## bare Ru(0001) vs. amorphous Si3N4, NH2 and NH densities 4.3 and 4.3 nm⁻², initial uptake of bis(hexafluoroacetylacetonato)copper with no inhibitor, precursor partial pressure 10 Pa
transition-state theory on optB88-vdW//r2SCAN+rVV10 (no better than guessing on published processes) results
remark: r2SCAN+rVV10 missed its lab check on sticking probabilities; first steps on ideal surfaces, not a film's selectivity; one patch of a glass that a learned potential made; the slab has a lower form; this approach missed its lab check on selectivity; uptake on Ru(0001) may be too high; uptake on Si3N4 may be too low
log10 of the ratio of the uptake rate on Ru(0001) to that on Si3N4 at 150 °C: 0.0
log10 of the ratio of the uptake rate on Ru(0001) to that on Si3N4 at 250 °C: 1.0
log10 of the ratio of the uptake rate on Ru(0001) to that on Si3N4 at 350 °C: 1.6

## bare W(110), reaction Hf(NMe2)4 → C8H23HfN4* + H* (by C-H scission; Hf(NMe2)4 = tetrakis(dimethylamido)hafnium) at a full inhibitor layer of diethyl disulfide (bound by Et2S2 → 2 C2H5S*; 2.7 per nm²), less one molecule per cell,, 1.48 nm² cell
r2SCAN+rVV10 results
remark: not checked against measurements; an unconfirmed saddle
transition-state energy referenced to the reactants at infinite separation: -0.29 eV
E_a from the adsorbed state: 0.62 eV
shift of the transition-state energy by the inhibitor, inhibited less uninhibited surface, each at its best site: 3.32 eV

## clean (110) facet of Mo, reaction MoCl5 → MoCl4* + Cl* at a full inhibitor layer of CF3C2H4SH (bound by CF3C2H4SH → C3H4SF3* + ½ H2; 5.9 per nm²), 1.54 nm² supercell
optB88-vdW//r2SCAN+rVV10 results
remark: not checked against measurements; the top may be a constrained point on the way into the layer
transition-state energy referenced to the reactants at infinite separation: 5.15 eV

## clean (111) facet of Cu, reaction AlHMe2 → AlMe2* + H* (AlHMe2 = hydridodimethylaluminium) at a full inhibitor layer of aniline (bound by aniline → C6H6N* + ½ H2; 5.4 per nm²), 1.48 nm² periodic slab, gas held at 10 Pa
transition-state theory on optB88-vdW//r2SCAN+rVV10 results
remark: not checked against measurements; a lower path may exist; an inhibitor lifts off the surface, over an unknown barrier; from a constrained structure, not a true saddle; includes a rearrangement of the surface; other bonds change too; the inhibitors move aside, over an unknown barrier; the top may be a constrained point on the way into the layer; with estimated vibrations
base-10 logarithm of the reverse rate coefficient in s⁻¹ at 250 °C: 11.6